Formula, Space group, Case, Functional, Result
ZnBiSb, "P1, no. 1", -, r2SCAN+rVV10, average volume per atom 27.3 Å³ per atom
TiW₄ (010), "C2/m, no. 12", -, r²SCAN, WF 4.78 eV
ordered BeGeAs₀.₅P₁.₅, "C2, no. 5", -, HSE06, calculated direct gap Eg^dir 1.80 eV
Sc₅Ga₂Bi₂, "Cmce, no. 64", -, PBEsol, average volume per atom 22.3 Å³ per atom
Ta2SnC, P63/mmc, (10-12) surface, r²SCAN, surface energy σ 1.71 J/m^2
SnSbTe₃, "P2₁/m, no. 11", -, r2SCAN+rVV10, average volume per atom 32.4 Å³ per atom
Nb₄V₂Si₅ (211), "Ibam, no. 72", -, r²SCAN, WF 4.04 eV
Sr3Pd2, R-3, (02-21) surface, r2SCAN+rVV10, surface energy σ 0.71 J/m^2
BaAu₂SiSe₄, "I222, no. 23", -, r2SCAN+rVV10, average volume per atom 27.0 Å³ per atom
AgBSe₂, "I-42d, no. 122", -, evGW0, calculated band-gap energy 2.91 eV
NiAs-type MgS, -, -, DD-r2SCANH, DD-r²SCANH Eg(min. direct) − Eg(fundamental) 0.36 eV
ordered ZnSe₀.₇₅S₀.₂₅ (102), "I-42m, no. 121", -, r2SCAN+rVV10, ionisation energy 6.04 eV
SrZnOSe, "P6₃mc, no. 186", "temperature: 600, bands: hse06, carriers: holes, doping: 19", r2SCAN's bands fitted to HSE06's (without spin-orbit coupling), electronic gap of the bands employed (HSE06 hybrid functional) 3.26 eV
W₄MoO₁₂, "P1, no. 1", -, r2SCAN+U, highest magnetic moment on any atom 1.35 μ_B; magnetisation μ0M 0.00 T; magnetic energy difference ΔE = E_other − EFM (lowest-energy other order) -14 meV per magnetic atom
Mg₂TiO₂(BO₃), "Pbam, no. 55", "gap: own, wavelength: 193, period: 100, width: 30, height: 150", "Meep, on r2SCAN", extinction ratio of the wire grid at 193 nm 10.4 dB; wire-grid transmission for the passed polarisation at 193 nm 54 %
AlCrO3, R-3, -, r²SCAN, formation energy -2.85 eV per atom
Li₃BaP₂, "C2/m, no. 12", -, r2SCAN+rVV10, formation energy -0.96 eV per atom
HfAu (110), "P4/mmm, no. 123", -, r²SCAN, WF 4.05 eV
Nb₄CrSi₃ (110), "I4/mcm, no. 140", -, r²SCAN, surface energy σ 2.39 J/m^2
Y₄Ni₂GaGe₄ (201), "C2/m, no. 12", ISPIN = 1, r²SCAN, surface energy σ 1.21 J/m^2
ordered Mg₀.₅Cd₀.₅Te, "P-4m2, no. 115", -, r²SCAN, modulus of rigidity (G) 14 GPa; modulus of elasticity 37 GPa
CaCu₆In₆ (101), "Immm, no. 71", -, r²SCAN, surface energy σ 0.91 J/m^2
cubic BaSnO₃ (210), -, -, r2SCAN+rVV10, surface energy σ 1.66 J/m^2
BiScSe₃ (10-2), "P2₁/m, no. 11", -, r2SCAN+rVV10, surface energy σ 0.45 J/m^2